Computed values

Task: estimate the HSE result for the (110) surface of Ca4ZnAl (P4/mmm) (7.8 Å film) (remark: doubtful).
Answer: mean density of states in a window of roughly ±0.2 eV centred on EF 0.581 states/eV per atom

Q: What does GGA-PBEsol give for a slab model of the (100) surface of CuGe2SrZn (thickness: approx. 9 Å, indexing: ordered cell, substitution: In for outermost Zn)?
A: The mean density of states in a window of roughly ±0.2 eV centred on EF is 0.445 states/eV per atom.

Q: What does LDA give for Ba2Sb4Sn2Sr (C2/m)?
A: The mean density of states in a window of roughly ±0.2 eV centred on EF is 0.273 states/eV per atom.

Task: estimate the r2SCAN+SOC result for the (101) Ag3Pt2 surface (I4/mmm) (d_slab = 5.5 Å) (remark: doubtful).
Answer: mean density of states in a window of roughly ±0.2 eV centred on EF 0.647 states/eV per atom

Task: estimate the BEEF-vdW result for the (100) surface of TaCo3 (I4/mmm) (7.2 Å film).
Answer: mean density of states in a window of roughly ±0.2 eV centred on EF 1.343 states/eV per atom, spin polarisation of the electronic states near the Fermi level -48.17 % and largest on-site spin moment 1.658 μB

Q: What does LDA give for Sr2MgAu (P4/mmm)?
A: The mean density of states in a window of roughly ±0.2 eV centred on EF is 0.781 states/eV per atom.

Q: What does HSE12s give for Fe9Ge (C2/m)?
A: The mean density of states in a window of roughly ±0.2 eV centred on EF is 0.370 states/eV per atom, the spin polarisation of the electronic states near the Fermi level is -44.85 % and the largest on-site spin moment is 3.195 μB.

Task: estimate the HSE03 result for the (10-10) Bi2Mg6Rh surface (P-62m) (d_slab = 7.0 Å).
Answer: mean density of states in a window of roughly ±0.2 eV centred on EF 0.162 states/eV per atom

Task: estimate the r²SCAN result for the (001) LaRhSn2 surface (Cmcm) (d_slab = 4.6 Å).
Answer: mean density of states in a window of roughly ±0.2 eV centred on EF 0.768 states/eV per atom

Q: What does r²SCAN give for the (11-20) Ga3InLa4 surface (R-3m) (d_slab = 8.0 Å) (remark: doubtful: the cell's symmetry or starting geometry may have kept it from a lower structure)?
A: The mean density of states in a window of roughly ±0.2 eV centred on EF is 1.119 states/eV per atom.

Task: estimate the LDA result for the (10-10) CuGaU surface (P63/mmc) (d_slab = 7.9 Å).
Answer: mean density of states in a window of roughly ±0.2 eV centred on EF 1.711 states/eV per atom, spin polarisation of the electronic states near the Fermi level 34.11 % and largest on-site spin moment 1.510 μB

Q: What does GGA-PBEsol give for AuCo3Sn2 (P-3m1)?
A: The mean density of states in a window of roughly ±0.2 eV centred on EF is 0.785 states/eV per atom, the spin polarisation of the electronic states near the Fermi level is -19.69 %, the isotropic shear modulus μ (Hill approximation) is 54.48 GPa, the Young's modulus (Voigt–Reuss–Hill average) is 147.2 GPa, the elastic modulus C11 is 267.5 GPa and the elastic modulus C12 is 134.8 GPa.